DFT results

LAK on r2SCAN geometries run on InGaZnO4 in the amorphous phase, O atom (bonded to 1 In, 1 Ga and 2 Zn; 3.23 Å from the defect) at an O vacancy (charge +2; the missing O was bonded to 2 In and 2 Zn; nearest metals Zn at 2.0 Å, In at 2.2 Å, In at 2.5 Å, Zn at 2.6 Å and Ga at 3.1 Å) (remark: such values missed their lab check; a learned potential made the glass; includes a lasting rearrangement of the glass) finished: ¹⁷O C_Q = 2.33 MHz
LAK on r2SCAN geometries run on amorphous InGaZnO_x (In/Ga/Zn molar ratio 2/1/1), O atom (bonded to 1 In, 1 Ga and 1 Zn at 1.83 to 2.11 Å), melt-quench model no. 4, without defects (remark: such values missed their lab check; a learned potential made the glass) finished: ¹⁷O C_Q = -4.27 MHz
DFT (r2SCAN) run on amorphous InGaZnO_x (In/Ga/Zn molar ratio 2/1/2), O atom (bonded to 1 In and 3 Zn; 3.73 Å from the defect) at interstitial H (charge +1; as a hydroxyl; nearest metals Ga at 2.3 Å, Zn at 2.5 Å, In at 2.5 Å, Ga at 2.6 Å and Zn at 2.9 Å) (remark: such values missed their lab check; a learned potential made the glass) finished: ¹⁷O C_Q = 1.52 MHz, quadrupolar asymmetry parameter η_Q = 0.73
HSE06 on r2SCAN geometries run on amorphous InGaZnO_x (In/Ga/Zn molar ratio 3/1/2), O atom (neighbours Zn at 1.95 Å (which has 4 O), Zn at 2.14 Å (4 O), In at 2.16 Å (5 O), In at 2.25 Å (5 O); 2.63 Å from the defect) at an O vacancy (charge 0; the missing O was bonded to 1 In and 3 Zn; nearest metals In at 1.7 Å, Zn at 2.0 Å, Zn at 2.3 Å, Zn at 2.5 Å and Zn at 3.4 Å) (remark: such values missed their lab check; a learned potential made the glass; it may ionize in a larger cell) finished: ¹⁷O C_Q = 3.19 MHz, quadrupolar asymmetry parameter η_Q = 0.66
LAK on r2SCAN geometries run on amorphous InGaZnO_x (In/Ga/Zn molar ratio 4/1/1), O atom (bonded to 1 In and 2 Ga; 3.27 Å from the defect) at interstitial H (charge -1; as a hydroxyl; nearest metals Zn at 2.5 Å, In at 2.8 Å, In at 2.8 Å, Ga at 3.0 Å and Ga at 3.1 Å) (remark: such values missed their lab check; a learned potential made the glass; it may ionize in a larger cell; metals trap two of the electrons, and in HSE06 such forms are almost never as stable as charge +1) finished: ¹⁷O C_Q = 5.25 MHz
LAK on r2SCAN geometries run on amorphous InGaZnO_x (In/Ga/Zn molar ratio 5/1/6), O atom (bonded to 1 In and 3 Zn; 3.74 Å from the defect) at interstitial H (charge -1; as H on metal; nearest metals Zn at 1.6 Å, In at 2.0 Å, Zn at 3.0 Å, Ga at 3.1 Å and Zn at 3.2 Å) (remark: such values missed their lab check; a learned potential made the glass; usually not the lowest form at this charge) finished: ¹⁷O C_Q = -2.61 MHz
DFT (r2SCAN) run on amorphous In-Zn oxide (In:Zn = 1:3), O atom (bonded to 4 Zn at 1.89 to 2.05 Å), defect-free, quenched sample 2 (remark: such values missed their lab check; a learned potential made the glass) finished: ¹⁷O C_Q = 3.33 MHz, quadrupolar asymmetry parameter η_Q = 0.25
DFT (r2SCAN) run on amorphous InGaZnO_x (In/Ga/Zn molar ratio 2/2/1), O atom (bonded to 1 In, 1 Ga and 2 Zn at 1.87 to 2.36 Å), melt-quench model no. 7, without defects (remark: such values missed their lab check; a learned potential made the glass) finished: ¹⁷O C_Q = 2.07 MHz, quadrupolar asymmetry parameter η_Q = 0.65